Simulation summary

At the WC level, Fe4Ni5 [I4/mmm] shows a calculated band-gap energy of 0.00 eV.
According to PET-OMAD-S (machine-learned potential), cubic TaZn$_{7}$ [Fm$\bar{3}$m, no. 225] (-1.5% [111] uniaxial strain) has a strain-induced change in total energy of 1.553 meV per atom and a uniaxial stress σ (positive in tension) of -2.285 GPa.
According to HSE06, monoclinic AsK$_{3}$P$_{2}$ [C2/c, no. 15] (+1.6% axial strain along [100] at fixed cross-section) has a calculated band-gap energy of 1.19 eV.
According to PBEsol, orthorhombic Pd$_{3}$Si$_{5}$Ta [Imm2, no. 44] (in the TaNi$_{3}$Si$_{5}$ lattice) has a near-Fermi-level density of states (DOS, window half-width ≈ 0.2 eV) of 0.488 states/eV per atom.
At the r2SCAN level, L21 MnNi$_{2}$Sb shows a near-Fermi-level density of states (DOS, window half-width ≈ 0.2 eV) of 0.491 states/eV per atom, a mean Fermi velocity ⟨v$_{F}$⟩ of 4.844 10⁵ m/s, a spin polarisation of the electronic states near the Fermi level of -14.45 % and a maximum spin magnetic moment on a single atom of 3.898 Bohr magnetons.
According to LDA (VWN), Au12Zn3Cu [Im-3m] (+2.4% biaxial strain in the (001) plane) has a calculated band-gap energy of 0.00 eV.
According to HSE12, Ti2ZrMoS8 [P2/m] (-2.25% uniaxial strain along [100], other dimensions held) has a maximum spin magnetic moment on a single atom of 1.517 Bohr magnetons.
According to r2SCAN, trigonal CdO$_{2}$S$_{2}$Sr$_{2}$Zn [P3m1, no. 156] has a bulk elastic modulus of 67 GPa.